Calculated properties

According to TPSS, Heusler HfCu2Al (Fm-3m) has a density of states within about 0.2 eV of the Fermi level of 0.298 states/eV per atom and a mean Fermi velocity of 7.687 10⁵ m/s.
According to GGA-PBEsol, fluorite-type PtSn2 (Fm-3m) has a density of states within about 0.2 eV of the Fermi level of 0.338 states/eV per atom, a mean Fermi velocity of 9.037 10⁵ m/s, a Drude plasma energy (mean over directions) of 5.894 eV and a resistivity times mean free path, ρλ (mean over directions) of 13.86 10⁻¹⁶ Ω m².
According to GGA-PBE, Nb3CN (R3m) has a density of states within about 0.2 eV of the Fermi level of 0.541 states/eV per atom.
At the PBE+D3(BJ) level, Cd2C (Fm-3m) shows a density of states within about 0.2 eV of the Fermi level of 0.127 states/eV per atom.